Simulation summary

Within AM05, a Li_{Ga} center in Al2Ca2Ga (space group #12) (1/6 substitution) is found to have a density of states within about 0.4 eV of the Fermi energy of 0.533 states/eV per atom.
Within r2SCAN+D3(BJ), a neutral Hf_{Ta} center in Hf2S5TaTe (space group #156) (supercell size: 36 atoms) (remark: doubtful) is found to have a density of states within about 0.4 eV of the Fermi energy of 0.305 states/eV per atom.
Within r2SCAN, a La_{Sr} center in AlBaSrZn (space group #160) (1/7 substitution) is found to have a density of states within about 0.4 eV of the Fermi energy of 0.908 states/eV per atom.
A neutral Ir-on-Rh antisite in Ir3Rh (space group P4/mmm) (32-atom cell) was studied in PBEsol, where its density of states within about 0.4 eV of the Fermi energy equals 0.997 states/eV per atom.
Within HSEsol, a neutral Sr vacancy in SrAg2InGa (space group Imm2) (25-atom cell) is found to have a density of states within about 0.4 eV of the Fermi energy of 0.375 states/eV per atom.
Ca2RuSi2 (space group #12) was studied in WC, where its density of states within about 0.4 eV of the Fermi energy equals 0.525 states/eV per atom.
Within BEEF-vdW, PbSnTe8Zn4 (space group #38) is found to have a density of states within about 0.4 eV of the Fermi energy of 0.221 states/eV per atom.
Within HSE06, a neutral Mg_{La} center (site 5 of 5) in BiLa14Mg (space group #123) (supercell size: 32 atoms) (remark: doubtful: the cells may differ in a second way, such as a distortion that only some of them made, so their differences needn't come from the stated change) is found to have a density of states within about 0.4 eV of the Fermi energy of 1.055 states/eV per atom.